* BiSbSeTe2, neutral antisite bismuth on the antimony sublattice (BiSb) in a sheet, pure-element reservoirs, 20-atom supercell: DFT (PBE) formation enthalpy -0.28 eV